Calculated properties

With r2SCAN on HSE06 geometries, we obtain for a complex of a vanadium atom occupying a Si lattice site and a P atom occupying a C lattice site in 4H-silicon carbide (4H polytype, charge 0, spin 1, on the quasi-cubic site of C and the quasi-cubic site of Si, about C3v symmetry, nucleus: C with 4 Si at 1.93 to 1.94 Å and 1 V at 2.47 Å, 2.47 Å from the atom with the most spin) a N↑ − N↓ in the atom's Voronoi cell of 0.029 electrons. With HSE, we obtain for Ag at a substitutional site in c-silicon (charge +1, spin 1, about Cs symmetry, nucleus: Si with 4 Si at 2.35 to 2.36 Å, 6.79 Å from the atom with the most spin, mean of 5 alike) (remark: the ground state is unsure) a N↑ − N↓ in the atom's Voronoi cell of 0.032 electrons, a s-projected spin magnetization within the atom's PAW sphere of 0.002 electrons, an atomic p spin population ρp (PAW sphere) of 0.013 electrons and a d-projected spin magnetization within the atom's PAW sphere of 0.001 electrons.